First-principles data

According to r2SCAN on r2SCAN+rVV10 geometries, a surface Rh atom (bonded to 9 Rh, and to 2 C of the adsorbate; 0.2 Å above the adsorbate-free surface's top heavy atom; one of 2 alike) beside reacted RuCp2 (split into C5H5Ru (on Rh) and C5H5 (on Rh)) on Rh(111) (clean surface) (adsorbate coverage of 1.01 per nm²) (remark: other products may be lower) has a ground-state Bader charge of Rh of 0.06 e and a final-state Bader charge of Rh, including the core-hole charge of -0.06 e.